MoAl4 [I4/m], (001) surface, 10.5 Å film by hybrid DFT (HSE06) -> work function 4.40 eV
Fr2Ni3S4 [Fmmm], neutral Ni vacancy (site 1 of 2), 36-atom cell, from the pure elements by DFT (r2SCAN) -> formation energy 2.31 eV
In4PAs2Sb [P-4m2], C substituting for P, 1 in 4 by hybrid DFT (HSE06) (remark: doubtful: it includes the strain energy of another functional's geometry) -> substitution energy 3.71 eV
orthorhombic Ti3Ge(110) [Cmcm], 10.0 Å thick by DFT (LDA) -> surface energy 2.37 J/m2